Calculated properties

Compound	Space group	System	Theory	Remark	Result
tetragonal Ti-Al compound TiAl₂	I4/mmm, no. 139	-	WC	-	density of states within about 0.2 eV of the Fermi energy 0.514 states/eV per atom; Fermi velocity averaged over the Fermi surface 4.457 10⁵ m/s
CsCl-type CoSi	Pm-3m	-	RPBE	-	density of states within about 0.2 eV of the Fermi energy 0.818 states/eV per atom; Fermi velocity averaged over the Fermi surface 2.470 10⁵ m/s; spin polarisation near the Fermi level -58.27 %; maximum spin magnetic moment on a single atom 0.610 Bohr magnetons
rhombohedral zinc zirconium hydride ZnZrH₆	R-3m, no. 166	at 10 GPa	vdW-DF2	doubtful	density of states within about 0.2 eV of the Fermi energy 0.034 states/eV per atom
copper telluride CuTe	-	2D sheet	DFT (PBE)	-	density of states within about 0.2 eV of the Fermi energy 0.351 states/eV per atom
tetragonal Ti-Mo-Ru compound TiMoRu₂	P4/mmm, no. 123	-	DFT (PBEsol)	-	density of states within about 0.2 eV of the Fermi energy 0.731 states/eV per atom; Fermi velocity averaged over the Fermi surface 4.541 10⁵ m/s; polycrystalline shear modulus in the Voigt-Reuss-Hill approximation 108.2 GPa; Young's modulus E in the Hill approximation 286.1 GPa; elastic constant C11 443.4 GPa; elastic constant C12 142.7 GPa
Ti3NbSi2Ge2	Pmmm	at 4 GPa	r²SCAN+rVV10	-	density of states within about 0.2 eV of the Fermi energy 0.527 states/eV per atom
tetragonal lanthanum platinum oxide La₂PtO₄	I4/mmm, no. 139	-	DFT (PBE)	doubtful	density of states within about 0.2 eV of the Fermi energy 0.273 states/eV per atom
orthorhombic Ta-W compound TaW₅	Cmmm, no. 65	at 3 GPa	DFT (PBE)	-	density of states within about 0.2 eV of the Fermi energy 0.410 states/eV per atom
NaAgAs	P63/mmc	-	SCAN	doubtful	density of states within about 0.2 eV of the Fermi energy 0.402 states/eV per atom
hexagonal Pd-Cu-Bi compound Pd₂CuBi	P-6m2, no. 187	-	LAK	-	density of states within about 0.2 eV of the Fermi energy 0.435 states/eV per atom; Fermi velocity averaged over the Fermi surface 6.410 10⁵ m/s
tetragonal potassium lanthanum titanium selenide KLaTi₂Se₆	P4/mmm, no. 123	on the lattice of KLaHf2Se6	r2SCAN meta-GGA	-	density of states within about 0.2 eV of the Fermi energy 0.289 states/eV per atom
rhombohedral Pt-Au compound PtAu	R-3m, no. 166	-	PW91	-	density of states within about 0.2 eV of the Fermi energy 0.565 states/eV per atom; Fermi velocity averaged over the Fermi surface 6.563 10⁵ m/s
orthorhombic Mn-Fe-Co-Ni compound MnFeCoNi	Pmm2, no. 25	-	r²SCAN+rVV10	-	density of states within about 0.2 eV of the Fermi energy 0.730 states/eV per atom; Fermi velocity averaged over the Fermi surface 3.330 10⁵ m/s; spin polarisation near the Fermi level -49.34 %; maximum spin magnetic moment on a single atom 3.256 Bohr magnetons
cubic InBSH₄	F-43m, no. 216	-	DFT (PBE)	-	density of states within about 0.2 eV of the Fermi energy 0.130 states/eV per atom
orthorhombic Ti-W compound TiW	Cmmm, no. 65	-	DFT (PBE)	-	density of states within about 0.2 eV of the Fermi energy 1.403 states/eV per atom; Fermi velocity averaged over the Fermi surface 3.972 10⁵ m/s
orthorhombic TaNbCN	Pmm2, no. 25	-	DFT (PBE)	-	density of states within about 0.2 eV of the Fermi energy 0.550 states/eV per atom; Fermi velocity averaged over the Fermi surface 3.661 10⁵ m/s